Computed values

Q: What does DD-r2SCAN give for a Cr-for-Al substitution (CrAl) in aluminium nitride (AlN) (overall spin moment 4 μB when the defect charge is -1, 5 μB when it is -2)?
A: The generalised configuration coordinate offset ΔQ between the -1 and -2 charge states is 1.54 amu^½ Å and the max. atomic displacement, -1/-2 is 0.22 Å.

Q: What does DFT-HSE06 give for a La-for-Al substitution (LaAl) in sapphire (aluminium oxide) (overall spin moment 2 μB when the defect charge is +2, 1 μB when it is +1)?
A: The generalised configuration coordinate offset ΔQ between the +2 and +1 charge states is 1.87 amu^½ Å and the max. atomic displacement, +2/+1 is 0.18 Å.

Q: What does DD-r2SCAN give for a Zn-for-Si substitution (ZnSi) in 3C-carborundum (F-43m, #216) (overall spin moment 3 μB when the defect charge is +1, 2 μB when it is 0)?
A: The generalised configuration coordinate offset ΔQ between the +1 and 0 charge states is 1.02 amu^½ Å and the max. atomic displacement, +1/0 is 0.10 Å.

Q: What does DFT-HSE06 give for interstitial W in monoclinic HfO2 (P21/c) (net spin 1 μB at charge -3 and 0 μB at charge -4) (remark: one charge is never the lowest (negative U))?
A: The generalised configuration coordinate offset ΔQ between the -3 and -4 charge states is 6.59 amu^½ Å and the max. atomic displacement, -3/-4 is 0.38 Å.